tetragonal Rh$_{4}$BeZnAl$_{2}$ (I4/mmm) by DFT (r2SCAN) => net magnetic moment μ 0.00 μB/atom
rhombohedral CsTlAl$_{2}$O$_{4}$ (R3) by DFT (r2SCAN) => net magnetic moment μ 0.00 μB/atom